* InGaZnO4 (P2/m), Hf on In's site next to a vacancy of Ga, with its cations ordered, on the In site with 6 O neighbours at a mean 2.19 Å, net spin 2 μB at charge 0 and 1 μB at charge -1: DD-r2SCAN (remark: one charge is never the lowest (negative U); such values missed their lab check) reorganization energy in charge state 0, from the optimized geometry of charge state -1 1.05 eV, S (q = 0, from the q = -1 geometry) 36, effective vibrational energy ħΩ of the charge 0 state along the 0/-1 configuration coordinate 24 meV, reorganization energy in charge state -1, from the optimized geometry of charge state 0 1.35 eV, S (q = -1, from the q = 0 geometry) 41, effective vibrational energy ħΩ of the charge -1 state along the 0/-1 configuration coordinate 29 meV
* molybdenite (MoS2) (P6_3/mmc), Nb_Mo, 2H polytype, at the measured lattice, charge -1, atom: S with 2 Mo at 2.41 Å and 1 Nb at 2.44 Å, 2.4 Å from the defect: HSE06 ΔSCF on r2SCAN geometries (remark: such values missed their lab check, which had only other elements) change in sulfur 2p binding energy from its perfect-crystal value -0.69 eV
* H/Si(100)-(2×1) at 1 ML coverage (one H on each dimerized Si), band of the skeletal bend at C bonded to three C and N (mixed with the motion of the slab's own bonds; the lower in wavenumber of 2 such; 3 modes per cell) at the reacting site after the step Si-H* + Mo(NtBu)2(NMe2)2 → Si-Mo(NtBu)2(NMe2)* + HNMe2, supercell cross-section 1.2 nm²: r2SCAN+rVV10 (remark: the product may have lower forms) contribution of the assigned motion to the band 23 %
* amorphous Ga-Zn oxide (Ga:Zn = 2:1), O atom (bonded to 3 Ga and 1 Zn; 2.40 Å from the defect) at an O vacancy with one H 3.0 Å away (charge -1; as H on metal; the missing O was bonded to 2 Ga and 2 Zn; the metals nearest to the vacant site are Ga at 1.1 Å, Ga at 1.7 Å, Zn at 2.5 Å, Ga at 3.2 Å and Zn at 3.4 Å): HSE06 on r2SCAN geometries (remark: such values missed their lab check; a learned potential made the glass; metals trap two of the electrons; includes a lasting rearrangement of the glass) ¹⁷O quadrupole coupling constant (C_Q) 2.60 MHz
* elementary step (CH3)2NNH2* → CH3N(CH2)NH2* + H* on the Rh(111) surface precovered by 2.5 Me-amd nm⁻², 1.57 nm² cell, Me-amd: N,N'-dimethylacetamidinate: harmonic transition-state theory on optB88-vdW//rev-vdW-DF2 (remark: the same calculation in rev-vdW-DF2 missed its lab check on clean surfaces' barriers; any barrier to entering the layer is left out; may be too fast, as any rise to the separated fragments isn't counted) log10(s_r) at 300 °C, with s_r the reactive sticking coefficient without blocking by the layer -1.4
* clean Mo(110), C atom (bonded to H and 2 C, and to 3 Mo of the surface) of intact adsorbed Ru(EtCp)2, θ = 0.89 nm⁻²: r2SCAN ΔSCF on r2SCAN+rVV10 geometries (remark: not checked against measurements; partly dissociated, with a bond stretched by over 18%) carbon 1s core-electron binding energy plus the adsorbate-free surface's work function, relative to C bonded to H, 2 C and Ru in gas-phase bis(ethylcyclopentadienyl)ruthenium(II) (1.43, 1.43 and 2.18 Å from its heavy neighbours) -0.79 eV, initial-state part of the C 1s shift (relative to C bonded to H, 2 C and Ru in gaseous Ru(EtCp)2, 1.43, 1.43 and 2.18 Å from its heavy neighbours, after adding the adsorbate-free surface's work function) 1.81 eV, final-state (screening) part of the C 1s shift (relative to C bonded to H, 2 C and Ru in gaseous Ru(EtCp)2, 1.43, 1.43 and 2.18 Å from its heavy neighbours, after adding the adsorbate-free surface's work function) -2.60 eV
* a single Mg adatom at a B step (with a triangular microfacet) of Ru(0001): transition-state theory on RPBE with PBEsol's prefactor (remark: the same calculation in r2SCAN+rVV10 missed its lab check on barriers) downhill hop rate across the step edge, per path, 25 °C 1100 s⁻¹, downhill hop rate across the step edge, per path, 100 °C 82000 s⁻¹, downhill hop rate across the step edge, per path, 250 °C 1.2e+07 s⁻¹, downhill hop rate across the step edge, per path, 400 °C 1.8e+08 s⁻¹
* the reaction WBr* → W* + Br* on Si-terminated tetragonal WSi2(112) precovered with 14.5 Si per nm², 1.24 nm² cell: rev-vdW-DF2 (remark: this method missed its lab check on clean surfaces' barriers; the surface itself rearranges; the layer rearranges into a lower form than its reference; the barrier may be too high, as the path starts above the reactants' lowest state; the search may have missed a lower arrangement of the layer) activation energy from the adsorbed reactant 0.73 eV
* hydroxylated α-Al2O3(0001), with 15.3 bridging OH per nm², reaction O-H* + VOCl3 → O-VOCl2* + HCl (first ligand exchange), 1.37 nm² cell: HSE06-D3(BJ)//r2SCAN+rVV10 (remark: not checked against measurements) E(separated products) − E(separated reactants) -0.54 eV, best-site reaction energy including product desorption, from separated reactants to separated products (best of the sites found) -1.13 eV, ΔE_rxn from the separated reactants to the adsorbed products, prior to desorption -1.15 eV, energy required to desorb the gaseous product 0.61 eV
* amorphous In-Ga-Zn-O (In:Ga:Zn = 1:2:1), In atom (bonded to 4 O and 1 H; to 5 O without the defect; 2.00 Å from the defect) at an O vacancy holding one H (charge -1; as H on metal; the missing O was bonded to 1 In, 1 Ga and 1 Zn; nearest metals Ga at 1.6 Å, Zn at 1.7 Å, In at 2.5 Å, Zn at 3.2 Å and Ga at 3.2 Å): r2SCAN (remark: such values missed their lab check, which had only other elements; a learned potential made the glass; metals trap two of the electrons, and in HSE06 such forms are almost never as stable as charge +1; the sign means little, as η is near 1) C_Q (e²qQ/h) of ¹¹⁵In -189 MHz, quadrupolar asymmetry parameter η_Q 0.90
* 4H-SiC, (Mg_Si–Ti_Si) defect complex, minimum-energy configuration at every charge state: r2SCAN (remark: not checked against measurements) (−1/−2) level relative to the valence band maximum 0.87 eV, dε(-1/-2)/dP, referenced to the VBM 2 meV/GPa, pressure coefficient of E_C − ε(-1/-2) 0 meV/GPa
* V_O in amorphous In-Ga-Zn-O (In:Ga:Zn = 5:1:3 at. ratio), 168-atom supercell, sample 2: HSE06 (relaxed in HSE06) + transition-state theory with r2SCAN prefactors (remark: a learned potential made the glass; not checked against measurements; corrected for the glass's own relaxation) activation energy of the defect diffusion coefficient, charge +2, 100–400 °C 1.35 eV, Arrhenius pre-exponential of the diffusivity as log10(D_0 in cm²/s), q = +2, T = 100–400 °C -0.8
* α-quartz SiO2 (P3_221), (S_O–V_Si) defect complex, charge -1, spin 1/2, about C1 symmetry, nucleus: Si with 4 O at 1.58 to 1.65 Å, 3.23 Å from the atom with the most spin: DD-PBE0 on HSE06 geometries (remark: this charge is never the stable one; the isotropic part lacks core polarization) ²⁹Si a_iso 4.38 MHz, anisotropic part b of the silicon-29 hyperfine interaction (where A∥ = a + 2b) -2.70 MHz
* pristine anatase TiO2(101), ordered monolayer of the carboxylic acid C8H8O2 (R-COOH → RCOO* + H*, R = benzyl, H* on a surface anion), 1-molecule cell, 2.58 molecules/nm²: BEEF-vdW on rev-vdW-DF2 geometries (remark: not checked against measurements) SAM formation energy per molecule vs the unfunctionalized surface and gas-phase precursor (negative if exothermic) -1.27 eV
* third transition state in the aqueous cleavage of the Ge-O bond of Ge(OH)3-OSiH3 (a cluster model of SiGe's oxide) by HF, 2 further explicit waters, etchant at 1 mol/L, associative path; at this point: Ge-O breaks: B3LYP-D4/C-PCM internuclear distance of the scissile Ge–O bond to the leaving group 2.611 Å, imaginary frequency (absolute value) 77 1/cm
* amorphous In2O3, O atom (bonded to 3 In; 3.83 Å from the defect) at two interstitial H from a split H2 (charge 0; as one H on metal and a hydroxyl; the metals nearest to either H are In at 1.9 Å, In at 2.1 Å, In at 2.6 Å, In at 2.6 Å and In at 3.1 Å): r2SCAN (remark: such values missed their lab check; a learned potential made the glass; includes a lasting rearrangement of the glass) ¹⁷O quadrupole coupling constant (C_Q) 2.89 MHz, quadrupolar asymmetry parameter η_Q 0.39
* CdTe, H_i, charge +1, atom: Cd with 3 Te at 2.77 Å, 2.4 Å from the defect: HSE06 ΔSCF on r2SCAN geometries (remark: such values missed their lab check, which had only other elements) change in cadmium 3d binding energy from its perfect-crystal value 0.74 eV
* reaction Al(Me-amd)(CH3)* → Al(Me-amd)* + CH3* on Al-terminated Ni2Al3(10-11), Me-amd: N,N'-dimethylacetamidinate: harmonic transition-state theory on optB88-vdW//rev-vdW-DF2 (remark: the same calculation in rev-vdW-DF2 missed its lab check on barriers; the saddle has no imaginary mode on a rigid slab) 200 °C forward rate constant, log10(k/s⁻¹) -3.4, 300 °C forward rate constant, log10(k/s⁻¹) -0.7, 400 °C forward rate constant, log10(k/s⁻¹) 1.2, 300 °C reverse rate constant per site at unit coverages, log10(k/s⁻¹) 1.8
* C (Fd-3m), Rh on C's site, net spin 0 μB at charge +1 and 1 μB at charge 0: HISS mass-weighted structural difference ΔQ = (Σ m_i ΔR_i²)^½ between charge states +1 and 0 1.48 amu^½ Å, ΔR_max between charge states +1 and 0 0.14 Å
* substitutional Ir at the Co site 4.3 Å below the Co/Si-terminated CoSi(100) surface: rev-vdW-DF2 (remark: this method missed its lab check on pure metals; the clean slab may be magnetic) energy to replace one cobalt atom with iridium, using solid iridium and ferromagnetic solid cobalt as reservoirs 0.31 eV
* gas-phase dissociation SnCl3(hfac) → SnCl3 + hfac, hfac: hexafluoroacetylacetonato: B2GP-PLYP-D3(BJ)//ωB97X-D3(BJ) (remark: not checked against measurements) bond dissociation energy (BDE) at 0 K 3.21 eV
* amorphous In-Ga-Zn-O (In:Ga:Zn = 1:3:6), O atom (bonded to 2 Ga and 1 Zn at 1.86 to 1.90 Å), defect-free, melt-quenched sample 5: r2SCAN with semicore states (remark: such values missed their lab check; a learned potential made the glass) ¹⁷O quadrupole coupling constant (C_Q) 4.83 MHz
* hydroxylated monoclinic HfO2(-111), with 2.3 terminal OH and 2.3 bridging OH per nm², band of the antisymmetric deformation of CH3 bonded to Al and Hf (the lower in wavenumber of 2 such; one mode per cell) at the reacting site after the step O-H* + AlMe3 → O-AlMe2* + CH4, 1.3 nm² cell: PBEsol (remark: not checked against measurements; the product may have lower forms) I_IR per cell (E ⊥ surface) 0.0 km/mol
* an extra K atom in amorphous Hf41Si11N48, relaxed from the largest voids, mean over sites: PBEsol on r2SCAN geometries (remark: the same calculation in r2SCAN missed its lab check; a learned potential made the glass; other atoms move most in some hops; single hops understate the barrier to diffusion) E_m of the easiest single hop 0.94 eV, E_sol(TS) of the lowest-barrier hop, ref. bulk K 2.30 eV
* subsurface interstitial O under the Al-terminated NiAl(100) surface, the most weakly bound atom of an adsorbed layer of 10.6 O atoms/nm² (7 per cell), with the others left on the surface, most stable site up to 2.15 Å deep: r2SCAN+rVV10 on rescaled rev-vdW-DF2 geometries (remark: the same calculation in rev-vdW-DF2 missed its lab check on pure metals; the layer reconstructs the surface, and other reconstructions may be lower; a whole plane shifted sideways, so it may depend on the slab's size; metastable, as a structure with a displaced host atom lies lower; reference state: metastable, as a structure with a displaced host atom lies lower) energy relative to the adsorbed state O* 1.46 eV
* monoclinic Ga2O3, Te_O, charge +1, spin 1/2, on the O site with 3 Ga at a mean 1.91 Å, about Cs symmetry, nucleus: Ga with 5 O at 1.90 to 2.14 Å and 1 Te at 2.53 Å, 2.53 Å from the atom with the most spin, mean of 2 alike: PBEsol on HSE06 geometries (remark: this charge is never the stable one) C_Q(⁶⁹Ga) -19.6 MHz, site spin magnetisation (Voronoi-cell integration) 0.019 electrons
* TiN (Fm-3m), type-B close-packed step edge with a triangular microfacet on the Ti-terminated (111) face, step one layer high on the unreconstructed (221) vicinal surface (terrace width 8.6 Å), edge termination lowest in PBEsol energy at midway μ, least-coordinated atom Ti, 3-fold, N-rich by 0.67 atoms per period relative to bulk and terrace stoichiometry: r2SCAN+rVV10 on rescaled PBEsol geometries (remark: this method missed its lab check; run without spin, though a magnetic state lies lower; the unreconstructed terrace may be unstable against steps) step-edge formation energy per repeat (Δμ at the centre of the window between the elemental limits) -636 meV, step line energy at the midpoint of the chemical potential range bounded by the pure elements -212.6 meV/Å, titanium-rich step-edge formation energy per repeat (μ_Ti at its pure-element value) 727 meV, nitrogen-rich step-edge formation energy per repeat (μ_N at its pure-element value) -2000 meV
* amorphous In-Zn oxide (In:Zn = 2:1), In atom (bonded to 6 O; 3.75 Å from the defect) at an O vacancy (charge +2; the missing O was bonded to 4 In; nearest metals In at 2.1 Å, In at 2.3 Å, In at 2.5 Å, In at 2.6 Å and In at 3.3 Å): HSE06 on r2SCAN geometries (remark: such values missed their lab check, which had only other elements; a learned potential made the glass) C_Q (e²qQ/h) of ¹¹⁵In -142 MHz
* m-Hf0.5Zr0.5O2 (-111) slab in vacuum (P21/c, 6 cation layers), Hf and Zr in alternate planes, bare, doped with 1 La for Hf and 1 F for O per 44 Å² cell, dopants in the middle layers: r2SCAN on r2SCAN+rVV10 geometries (remark: not checked against measurements) ΔE_sol for host + hexagonal La2O3 + HF → La-doped host + monoclinic HfO2 + H2O 0.143 eV per La, magnitude of the change in the vacuum-level step ΔE_vac due to doping 0.37 eV
* AlN(10-10) with all Al on-top sites singly occupied by OH and all N on-top sites by H, band of the N-H stretch of weakly hydrogen-bonded NH bonded to three Al (the higher in wavenumber of 2 such; one mode per cell) at the reacting site after the step O-H* + MoO2Cl2 → O-MoO2Cl* + HCl, supercell cross-section 0.9 nm²: PBEsol (remark: not checked against measurements; the product may have lower forms; rough, from few k-points) IR intensity per cell summed over both in-plane directions 93 km/mol
* bixbyite Sc2O3, Mo_i: r2SCAN with HSE06 band edges (remark: a lower state may be missing; such peaks were too low in GaN) luminescence peak if a centre of charge +1 captures a hole radiatively 2.08 eV
* 0.5 ML O(3-fold hollow)/W(110)-(2×1), C atom (in CH2O; bonded to H and O, and to W of the surface) of reacted HCOOH (split into CH2O (on W) and O (on W)), θ = 0.88 nm⁻²: PBEsol ΔSCF on r2SCAN+rVV10 geometries (remark: not checked against measurements; other products may be lower) C 1s CLS after adding the surface's pre-adsorption work function (ref. C bonded to H and 2 O in HCOOH gas) -5.96 eV